DFT results

With DFT-r2SCAN, we obtain for Si on N's site in wurtzite InN in P63mc a displacement of Si from the lattice site in charge state +4 of 2.47 Å.